Computed values

* non-crystalline Al18Si17.6Sc4.4O42N18: r²SCAN (remark: a learned potential made the glass) E_form -2.471 eV/atom
* non-crystalline Si21.5Ta10.1O68.4: r²SCAN (remark: a learned potential made the glass) E_form -2.923 eV/atom
* non-crystalline Al19.9Si16.1Sr6.3O36.3N21.3: r²SCAN (remark: a learned potential made the glass) E_form -2.349 eV/atom
* amorphous As17Si13S49Te21: r²SCAN+D3 (remark: a learned potential made the glass) E_form -0.243 eV/atom
* non-crystalline Al16.9Si14.7Mg3Sc3O62.3: r²SCAN (remark: a learned potential made the glass) E_form -3.056 eV/atom
* non-crystalline SiO<sub>2</sub>–Y<sub>2</sub>O<sub>3</sub> (84.4 mol% SiO<sub>2</sub>, 15.6 mol% Y<sub>2</sub>O<sub>3</sub>): r²SCAN (remark: a learned potential made the glass) E_form -3.130 eV/atom
* non-crystalline gallium-antimony-tellurium-selenium (12 at.% Ga, 13 at.% Sb, 27.8 at.% Te and 47.2 at.% Se): r²SCAN+D3 (remark: a learned potential made the glass) E_form -0.194 eV/atom
* non-crystalline Si21.1Y10.9Sc4.4O60.4N3.2: r²SCAN (remark: a learned potential made the glass) E_form -3.168 eV/atom
* non-crystalline Si22.7Al11.2Y2.7Ti1.9O44.3N17.2: r²SCAN (remark: a learned potential made the glass) E_form -2.456 eV/atom
* non-crystalline Al26.5Si7.7Y4.2O61.5: r²SCAN (remark: a learned potential made the glass) E_form -3.166 eV/atom
* non-crystalline Al24.3Si8.8Ta3.7O63.2: r²SCAN (remark: a learned potential made the glass) E_form -3.029 eV/atom
* non-crystalline Si32.7Sr3.6O52.8N10.8: r²SCAN (remark: a learned potential made the glass) E_form -2.584 eV/atom
* non-crystalline Si16.9Al13Mg8.4O61.7: r²SCAN (remark: a learned potential made the glass) E_form -2.984 eV/atom
* non-crystalline Si16.3Ta13.7Al6.1O39.6N24.3: r²SCAN (remark: a learned potential made the glass) E_form -2.127 eV/atom
* non-crystalline germanium-silicon-arsenic-selenium (22 at.% Ge, 15 at.% Si, 19 at.% As and 44 at.% Se): r²SCAN+D3 (remark: a learned potential made the glass) E_form -0.150 eV/atom
* non-crystalline gallium-germanium-antimony-tellurium (10 at.% Ga, 5 at.% Ge, 5 at.% Sb and 80 at.% Te): r²SCAN+D3 (remark: a learned potential made the glass) E_form -0.017 eV/atom
* non-crystalline germanium-antimony-selenium (14 at.% Ge, 23 at.% Sb and 63 at.% Se): r²SCAN+D3 (remark: a learned potential made the glass) E_form -0.199 eV/atom
* non-crystalline germanium-antimony-tellurium (29 at.% Ge, 24 at.% Sb and 47 at.% Te): r²SCAN+D3 (remark: a learned potential made the glass) E_form 0.047 eV/atom
* non-crystalline Si15Al12.3Sc8.1La3.1O54.9N6.8: r²SCAN (remark: a learned potential made the glass) E_form -2.982 eV/atom
* amorphous Ge35Sb12S53: r²SCAN+D3 (remark: a learned potential made the glass) E_form -0.191 eV/atom
* non-crystalline Si21.2Ta7.4Mg5.6Al3O46.5N16.3: r²SCAN (remark: a learned potential made the glass) E_form -2.394 eV/atom
* non-crystalline silicon-arsenic-antimony-tellurium (12 at.% Si, 7 at.% As, 10 at.% Sb and 71 at.% Te): r²SCAN+D3 (remark: a learned potential made the glass) E_form 0.048 eV/atom
* non-crystalline Si22.6La15.7O47.5N14.2: r²SCAN (remark: a learned potential made the glass) E_form -2.819 eV/atom
* non-crystalline arsenic-antimony-selenium (37 at.% As, 8 at.% Sb and 55 at.% Se): r²SCAN+D3 (remark: a learned potential made the glass) E_form -0.045 eV/atom